With rev-vdW-DF2, we obtain for Sn4SSeTe2 [Pm] (on the lattice of Ge4SSeTe2) a mean distance to the nearest neighbour of 2.779 Å and a mean distance from the Sn site to its 3 nearest neighbours of 2.819 Å.

Calculations on BaNiSnTe4 [I-4, no. 82] ((001)-plane biaxial strain: +1.5%, cell clamped out of plane) with DFT-PBE yield a mean distance to the nearest neighbour of 2.768 Å, a shortest distance from Ni to its first shell of neighbours of 2.576 Å and a longest distance from Ni to its first shell of neighbours of 2.722 Å.

With DFT-PBEsol, we obtain for a two-dimensional (2D) nanosheet of HfSnSe4 (using the TiSnSe4 cell parameters) a mean distance to the nearest neighbour of 2.655 Å, a height between the outermost atoms of 3.264 Å and a mean distance from the Hf site to its 6 nearest neighbours of 2.650 Å.

Calculations on Y3Sc2GaN6 [Cm, no. 8] (using the Y3Sc2InN6 cell parameters) with DFT-PBEsol yield a mean distance to the nearest neighbour of 2.248 Å and a mean distance from the Ga site to its 6 nearest neighbours of 2.301 Å.

Calculations on MoCu2Al [F-43m] (on the lattice of NiCu2Al) with DFT-PBE yield a mean distance to the nearest neighbour of 2.509 Å and a mean distance from the Mo site to its 8 nearest neighbours of 2.509 Å.

With DFT-PBEsol, we obtain for ErNi4Ag [F-43m, no. 216] ((001)-plane biaxial strain: -1.5%, cell clamped out of plane) a mean distance to the nearest neighbour of 2.518 Å, a shortest distance from Ag to its first shell of neighbours of 2.801 Å and a longest distance from Ag to its first shell of neighbours of 2.938 Å.

Calculations on GaAlP2 [R3m] (on the lattice of GaAlAs2) with DFT-r2SCAN yield a mean distance to the nearest neighbour of 2.455 Å and a mean distance from the P site to its 4 nearest neighbours of 2.457 Å.

Calculations on HfVO4 [P4/mmm] (on the lattice of HfZrO4) with DFT-PBEsol yield a mean distance to the nearest neighbour of 2.167 Å and a mean distance from the V site to its 8 nearest neighbours of 2.159 Å.

Calculations on InAlN2 [P3m1] (+1% uniaxial strain along [0001], other dimensions held) with DFT-PBEsol yield a mean distance to the nearest neighbour of 1.961 Å, a shortest distance from In to its first shell of neighbours of 2.102 Å and a longest distance from In to its first shell of neighbours of 2.190 Å.

Calculations on CrNbCN [R3m, no. 160] (using the TiNbCN cell parameters) with DFT-PBE yield a mean distance to the nearest neighbour of 2.110 Å and a mean distance from the Cr site to its 6 nearest neighbours of 2.173 Å.

Calculations on ordered Al0.25Ga0.75P [P-43m, no. 215] ((001)-plane biaxial strain: +3%, cell clamped out of plane) with DFT-PBEsol yield a mean distance to the nearest neighbour of 2.405 Å, a shortest distance from P to its first shell of neighbours of 2.404 Å and a longest distance from P to its first shell of neighbours of 2.407 Å.